Simulation summary

At the DFT-r2SCAN level, ZnGaAlS4 (I-4) (+2.4% biaxial strain in the (001) plane) shows a perpendicular strain ε⊥ along the (001) normal of -2.415 %.